amorphous HfO2 with 6.7 OH per nm², reaction C6H9* + H2O → BuCCH + OH* at a full inhibitor layer of 1-hexyne (bound by BuCCH + OH* → C6H9* + H2O; 5.0 per nm²), 1.19 nm² cell, gas at 10 Pa by transition-state theory on rev-vdW-DF2//r²SCAN+rVV10 (remark: r2SCAN+rVV10 missed its lab check on layers' densities and losses; one patch of a glass that a learned potential made; other bonds change too; the loss may only thin the layer; the reference surface relaxed to a lower form) => log10 of the site-normalised net rate (s⁻¹) at 150 °C, parallel reactions not considered 3.8, log10 of the site-normalised net rate (s⁻¹) at 250 °C, parallel reactions not considered 3.3, log10 of the site-normalised net rate (s⁻¹) at 350 °C, parallel reactions not considered 2.9, log10 of the site-normalised net rate (s⁻¹) at 450 °C, parallel reactions not considered 2.7